{"compound": "α-cristobalite SiO2(101) with 4.9 single silanols per nm²", "system": "band of the O-H stretch of OH bonded to Si (one mode per cell) at the reacting site before the step O-Ru(C5H5)* + HCOOH → O-Ru(O2CH)* + CpH (earlier: RuCp2 binds at O-H and loses Cp as CpH), 1.6 nm² cell", "method": "r2SCAN+rVV10", "remark": "not checked against measurements", "infrared intensity (per cell, field normal to the surface) [km/mol]": 3.6}